DFT results

mercury nitride HgN₃ [#14] by PET-OMat-S+D3(BJ) (machine-learned potential) → cell volume per atom 17.0 Å3/atom
HfTiO4 [P4/nmm] by SevenNet-0 (machine-learned potential) → cell volume per atom 10.1 Å3/atom